{"compound": "RbIrS₂", "space_group": "P3̄m1", "method": "DFT-HSE06", "remark": "doubtful: it includes the strain energy of another functional's geometry", "formation enthalpy [eV per atom]": -0.83}
{"compound": "Al₄SbP₃", "space_group": "Amm2", "method": "DFT-r2SCAN", "atomic volume [Å³/atom]": 22.5}
{"compound": "Nb₄AuZnC₂", "space_group": "P6̄m2", "method": "PET-MAD-S 1.6 (machine-learned potential)", "B0 [GPa]": 168}
{"compound": "ScSnSbTe4", "space_group": "R3m", "system": "+2% uniaxial strain along [0001]", "method": "rVV10", "E_strained − E_unstrained [meV atom⁻¹]": 1.718, "stress along the uniaxial loading direction (positive for tension) [GPa]": 0.829}
{"compound": "NaZnSeH", "space_group": "R3̄m", "system": "biaxial ε∥ = -0.75%, (112̄0) plane", "method": "DFT-r2SCAN", "calculated lowest direct bandgap [eV]": 2.755}
{"compound": "SrAuAg", "space_group": "P1̄", "method": "PET-OMAD-S (machine-learned potential)", "atomic volume [Å³/atom]": 24.0}
{"compound": "Ca₂Li₃Ga", "space_group": "Cm", "system": "in the Ca₂Au₃Ga lattice", "method": "DFT-PBEsol", "density of states within about 0.2 eV of the Fermi energy [states/eV per atom]": 0.653, "direction-averaged Drude plasma frequency [eV]": 3.024, "mean ρ0 × λ over crystal directions [10⁻¹⁶ Ω m²]": 19.12}
{"compound": "Y₃IrCu₂Al₃", "space_group": "P6̄2m", "method": "DFT-PBEsol", "B0 [GPa]": 99}
{"compound": "TaTi₃Co₂", "space_group": "Fmm2", "method": "vdW-DF3-opt2", "calculated energy band gap [eV]": 0.00}
{"compound": "AlZr", "space_group": "P4/nmm", "method": "vdW-DF-cx", "remark": "doubtful: it includes the strain energy of another functional's geometry", "formation enthalpy [eV per atom]": -0.23, "measured": "AlZr (Cmcm): formation enthalpy -85 kJ/mol"}
{"compound": "MgTlBiCl₆", "space_group": "P312", "system": "(112̄0) biaxial strain, ε∥ = +2.4%, ε⊥ = 0", "method": "r²SCAN+rVV10+SOC", "E_strained − E_unstrained [meV atom⁻¹]": 4.565, "avg. in-plane stress (+ = tension) [GPa]": 0.964}
{"compound": "BaSrMgB₂S₆", "space_group": "Cm", "method": "PET-MAD-S 1.6 (machine-learned potential)", "atomic volume [Å³/atom]": 21.9}
{"compound": "Zr₂MoPd", "space_group": "P4/mmm", "system": "in the Ti₂MoPd lattice", "method": "revTPSS", "density of states within about 0.2 eV of the Fermi energy [states/eV per atom]": 0.525, "average Fermi velocity [10⁵ m/s]": 3.565}
{"compound": "CaSnN₂", "space_group": "I4̄2d", "method": "DFT-PBEsol", "remark": "doubtful", "average electronic part of the relative permittivity": 6.385, "static refractive index n(0) averaged over directions": 2.527}
{"compound": "Mg₇ZnO₈", "space_group": "R3̄m", "method": "DFT-r2SCAN", "lattice constant a [Å]": 2.974, "c lattice constant [Å]": 58.26, "crystallographic density Dx [g/cm^3]": 4.057, "average nearest-neighbor distance [Å]": 2.099}
{"compound": "CaMgIn", "space_group": "P4/nmm", "system": "2 GPa", "method": "DFT-PBEsol", "density of states within about 0.2 eV of the Fermi energy [states/eV per atom]": 0.419}
{"compound": "AlGe2Sb", "space_group": "I-42d", "method": "DFT-HSE06", "lowest zone-centre optic mode frequency (negative when imaginary) [cm^-1]": 68.17}
{"compound": "MgCd3Se2Te2", "space_group": "Amm2", "method": "DFT-PBEsol", "remark": "doubtful", "static dielectric constant ε0": 10.6}
{"compound": "NaPtAgGe₂", "space_group": "I4̄m2", "method": "DFT-PBEsol", "remark": "without LO-TO splitting", "highest Γ-point phonon frequency [cm^-1]": 236}
{"compound": "CoNiAgIr", "space_group": "Pmm2", "system": "-0.5% uniaxial deformation along [010]", "method": "vdW-DF-cx", "density of states within about 0.2 eV of the Fermi energy [states/eV per atom]": 1.430, "average Fermi velocity [10⁵ m/s]": 1.966, "spin polarization P close to the Fermi level [%]": -42.12, "maximum spin magnetic moment on a single atom [μB]": 1.618}
{"compound": "V2CN", "space_group": "P-6m2", "method": "DFT-PBEsol", "formation enthalpy [eV per atom]": -0.81}
{"compound": "HfZrSn", "space_group": "I4mm", "system": "in the HfNbSn lattice", "method": "r²SCAN+SOC", "density of states within about 0.2 eV of the Fermi energy [states/eV per atom]": 0.492, "average Fermi velocity [10⁵ m/s]": 3.149}
{"compound": "VNbRh₆", "space_group": "P4/mmm", "method": "HSEsol", "density of states within about 0.2 eV of the Fermi energy [states/eV per atom]": 0.350}
{"compound": "Rb4NbO4", "space_group": "C2/m", "method": "DFT (LDA)", "remark": "doubtful: it includes the strain energy of another functional's geometry", "formation enthalpy [eV per atom]": -1.83}